1. CaLaBi6 (space group P4/mmm, #123), neutral vacant Bi site (Va_Bi) (next to 8 Bi, 2 Ca and 2 La), 32-atom cell: optPBE-vdW (remark: doubtful) DOS near EF (about ±0.4 eV) 0.604 states/eV per atom
2. Mg4NiZn (space group Fmmm, #69), Mg-site Cd (Cd_Mg) (site 2 of 2), 1 in 16: PBEsol unit cell dimension a 9.004 Å, length of lattice vector b 9.002 Å, c-axis length 10.79 Å, average distance from the impurity site to the 13 nearest atoms 3.037 Å, per-atom volume change ΔV/V0 -0.304 %
3. (100) V7Mo2 surface (space group C2/m, #12), 9.0 Å film: LDA calculated energy gap 0.00 eV
4. BaCaS2 (space group P63/mmc), (11-20) surface, 6.2 Å film: HSE06 EA 1.65 eV
5. (010) RuIrCo4 surface (space group Amm2, #38), 6.5 Å film: HSE06 calculated energy gap 0.00 eV
6. Ti2Rh (space group I4/mmm), (110) surface, 6.4 Å film: HISS (remark: doubtful: it includes the strain energy of another functional's geometry) surface energy per unit area 2.49 J/m2
7. A-type yttrium oxide, Y-site Ba (Ba_Y), 1 in 18: PBEsol substitution energy E_sub 5.21 eV
8. copper(II) tantalate (space group P-1, #2): HSE06 (remark: not the ground state) maximum local spin moment 0.779 μ_B